Formula & Space group & Case & Theory & Remark & Kink formation energy E$_{k}$ [meV] & Estimated mean kink–kink distance for noninteracting thermal kinks at T = 25 °C [nm] & Estimated mean kink–kink distance for noninteracting thermal kinks at T = 200 °C [nm] & Estimated mean kink–kink distance for noninteracting thermal kinks at T = 400 °C [nm] \\
\hline
Al & Fm$\bar{3}$m, cubic & kink on the close-packed B-type step (triangular microfacet) on the (111) surface, unreconstructed, from the vicinal (13 15 7) surface with kinks 9.9 Å apart and terraces 8.2 Å wide & LDA on rescaled PBEsol geometries & the same calculation in r2SCAN+rVV10 missed its lab check; not converged with the slab's thickness or the k-mesh & 81 & 3.7 & 1.3 & 0.86 \\